PBEsol predicts that a S$_{Se}$ center (3-fold site) in Co$_{4}$InSe$_{8}$ (I$\bar{4}$m2) (substituted fraction x = 1/16) has a DOS near E$_{F}$ (about ±0.4 eV) of 0.625 states/eV per atom.

PBEsol gives TaNiTe$_{2}$ (Pmna) a DOS near E$_{F}$ (about ±0.4 eV) of 0.459 states/eV per atom.

TM gives P substituting for N in Hf2ZrAgN (P2/m) (1 in 6) a DOS near E$_{F}$ (about ±0.4 eV) of 0.602 states/eV per atom.

r2SCAN-L gives Ru$_{4}$CoNi$_{3}$Al$_{8}$ (I4/mmm) a DOS near E$_{F}$ (about ±0.4 eV) of 0.246 states/eV per atom.

OFR2 gives a neutral H$_{i}$ center in Ta$_{2}$Mo (I4/mmm) (27-atom supercell) a DOS near E$_{F}$ (about ±0.4 eV) of 0.873 states/eV per atom.

r2SCAN gives a neutral Ni$_{Sb}$ center (next to 3 Ni and 1 Sb) in Ni$_{3}$AuSb$_{8}$ (R$\bar{3}$) (48-atom supercell) a DOS near E$_{F}$ (about ±0.4 eV) of 0.415 states/eV per atom.

HSE06 gives Ag substituting for Zn in LaZnIn (P63mc) (1 in 8) a DOS near E$_{F}$ (about ±0.4 eV) of 0.429 states/eV per atom.

r2SCAN predicts that a neutral V$_{Pt}$ center (site 3 of 4) in CoPt$_{9}$Cu$_{2}$ (P4/mmm) (48-atom supercell) (remark: doubtful: the run may have ended in a false, metastable or unconverged electronic or spin state) has a DOS near E$_{F}$ (about ±0.4 eV) of 0.856 states/eV per atom, a near-E$_{F}$ spin polarization of -12.13 % and a net spin magnetic moment per cell of 11.73 Bohr magnetons.

HSE12s gives a Co$_{Nb}$ center in NbAu$_{2}$ (P6/mmm) (substituted fraction x = 1/9) a DOS near E$_{F}$ (about ±0.4 eV) of 0.352 states/eV per atom, a near-E$_{F}$ spin polarization of -6.82 % and a largest local magnetic moment (spin contribution) of 2.140 Bohr magnetons.

HSE12s gives a Bi$_{Ge}$ center in GeSi$_{4}$C$_{4}$Sn (Cm) (substituted fraction x = 1/5) a DOS near E$_{F}$ (about ±0.4 eV) of 0.098 states/eV per atom.

HSE06 gives a neutral v$_{Cr}$ center (site 1 of 3) in Ta$_{3}$VCr$_{7}$Al (P3m1) (36-atom supercell) a DOS near E$_{F}$ (about ±0.4 eV) of 0.524 states/eV per atom.

r2SCAN predicts that ZrPd$_{6}$Bi (P4/mmm) has a DOS near E$_{F}$ (about ±0.4 eV) of 0.410 states/eV per atom.

N12 gives a W$_{Y}$ center in yttrium hexaboride (Pm$\bar{3}$m) (substituted fraction x = 1/4) a DOS near E$_{F}$ (about ±0.4 eV) of 0.185 states/eV per atom.

r2SCAN gives a neutral O vacancy in Y9In3O2 (P-3m1) (28-atom cell) a DOS near E$_{F}$ (about ±0.4 eV) of 0.873 states/eV per atom.

rev-vdW-DF2 gives Au substituting for Ag (site 1 of 7) in NiAg11Sn4 (Pmm2) (1 in 22) a DOS near E$_{F}$ (about ±0.4 eV) of 0.327 states/eV per atom.

optPBE-vdW predicts that a Ga$_{Ge}$ center in LuCo$_{2}$Ge$_{2}$ (I4/mmm) (substituted fraction x = 1/10) has a DOS near E$_{F}$ (about ±0.4 eV) of 0.670 states/eV per atom.

r2SCAN+D3(BJ) gives Zr$_{2}$Ta$_{2}$Se$_{7}$S (P3m1) (long dopant–dopant distance) a DOS near E$_{F}$ (about ±0.4 eV) of 0.351 states/eV per atom and a pair association energy (negative favors association) of -0.127 eV.

PBEsol predicts that a Ni$_{Mn}$ center in MnAu$_{2}$Al (P4/mmm) (substituted fraction x = 1/8) (remark: not the ground state; doubtful: it relaxed to a cell whose proportions differ from the given one's by over 8%) has a DOS near E$_{F}$ (about ±0.4 eV) of 0.551 states/eV per atom, a near-E$_{F}$ spin polarization of -33.45 %, a net spin magnetic moment per cell of 25.19 Bohr magnetons and a largest local magnetic moment (spin contribution) of 3.720 Bohr magnetons.

PBEsol predicts that a neutral Co$_{Pt}$ center in Sc$_{2}$Co$_{3}$Pt (P6$_{3}$/mmc) (36-atom supercell) has a DOS near E$_{F}$ (about ±0.4 eV) of 1.047 states/eV per atom, a near-E$_{F}$ spin polarization of -29.68 %, a net spin magnetic moment per cell of 16.6 Bohr magnetons and a largest local magnetic moment (spin contribution) of 1.109 Bohr magnetons.

PBEsol gives a neutral B$_{i}$ center in MgPd$_{14}$In (P4/mmm) (32-atom supercell) a DOS near E$_{F}$ (about ±0.4 eV) of 1.027 states/eV per atom.

PBEsol gives a W$_{Nb}$ center (site 2 of 2) in Zr$_{3}$TaNb$_{2}$N$_{6}$ (P3m1) (substituted fraction x = 1/8) a DOS near E$_{F}$ (about ±0.4 eV) of 0.328 states/eV per atom.

HISS gives a Co$_{Pt}$ center (site 1 of 3) in Pt$_{5}$Al (Cmmm) (substituted fraction x = 1/30) a DOS near E$_{F}$ (about ±0.4 eV) of 0.395 states/eV per atom, a near-E$_{F}$ spin polarization of -1.42 %, a net spin magnetic moment per cell of 8.411 Bohr magnetons and a largest local magnetic moment (spin contribution) of 2.489 Bohr magnetons.

HSE12s gives a Cr$_{V}$ center in V$_{2}$MoSi (P4$_{2}$/mmc) (substituted fraction x = 1/16) (remark: doubtful: the average over energy may be far from the value at the Fermi level itself, and can even change the other way) a DOS near E$_{F}$ (about ±0.4 eV) of 0.365 states/eV per atom.

r2SCAN gives a neutral V$_{Ru}$ center in SrRuAgP (P4/nmm) (32-atom supercell) a DOS near E$_{F}$ (about ±0.4 eV) of 0.432 states/eV per atom.